Within PET-MAD-S 1.6 (machine-learned potential), tetragonal HgCu$_{2}$SbSe$_{4}$ [I$\bar{4}$2m] is found to have an incompressibility of 55 GPa.
Within DFT (PBEsol), zircon LuVO$_{4}$ (remark: doubtful) is found to have a harmonic average of the effective mass of holes over crystal directions of 6.735 m_e.